Simulation summary

crystal, space group, method, remark, result
AlSiO₃, P3̄1m, DFT-PBEsol, -, average high-frequency dielectric constant 3.145; static refractive index n(0) averaged over directions 1.773; birefringence (ne − no) 0.026
NaH₂I, P2₁/m, N12, -, average high-frequency dielectric constant 2.628; static refractive index n(0) averaged over directions 1.621
ScNbO₄ (scandium niobate), I4₁/a, AK13, -, average high-frequency dielectric constant 5.284; static refractive index n(0) averaged over directions 2.299; birefringence (ne − no) -0.134
Al₂Ga₄P₅As, P1, DFT-PBEsol, -, average high-frequency dielectric constant 10.14; static refractive index n(0) averaged over directions 3.185
Bi₂Te₂O₇, C2/m, DFT-PBEsol, -, average high-frequency dielectric constant 5.548; static refractive index n(0) averaged over directions 2.355
CsAgCdTe₂, I4̄m2, DFT-PBEsol, doubtful, average high-frequency dielectric constant 7.569; static refractive index n(0) averaged over directions 2.751
Cs₂InCl₅, I4mm, DFT-PBEsol, -, average high-frequency dielectric constant 2.697; static refractive index n(0) averaged over directions 1.642; birefringence (ne − no) -0.042
BiAlB₂O₆, C2, DFT-PBEsol, -, average high-frequency dielectric constant 3.073; static refractive index n(0) averaged over directions 1.753